First-principles data

TiGaSi (titanium gallium silicide) (space group #63), 3 GPa by r²SCAN -> largest Ga–ligand distance in the first coordination shell 3.127 Å, ΔV/V -2.287 %
intermetallic TiV2Ga3 (space group #65), under uniaxial strain of +2.4% in the [010] direction by r²SCAN -> largest Ga–ligand distance in the first coordination shell 2.820 Å, mean lateral strain ε_lat -0.879 %